First-principles data

Crystal  Space group  System  Method  Remark  Result
HfSiO₄  I4₁/amd  P_Si-Al_Si associate, charge +1, spin 1/2, about Cs symmetry, nucleus: P with 4 O at 1.54 Å, part of the defect, 5.23 Å from the atom with the most spin  r2SCAN on HSE06 geometries  the isotropic part lacks core polarization  ³¹P Fermi contact hyperfine constant -0.35 MHz; ³¹P anisotropic hyperfine coupling constant b (A∥ = a + 2b) 0.19 MHz
otherwise H-terminated 4H-SiC(112̄0)  -  reaction AlCl3(g) → AlCl2* + Cl* (dissociative adsorption; AlCl2 goes to the C atom and Cl to the Si atom) at two bonded surface atoms (bare Si and bare C), simulation cell of area 1.07 nm²  HSE06-D3(BJ)//r2SCAN+rVV10  r2SCAN+rVV10 missed its lab check on barriers; a higher saddle may lie on the way; the saddle covers only a later part of the step  E_a from the initial state of the path 0.00 eV; energy of the transition state with respect to the infinitely separated reactants -3.25 eV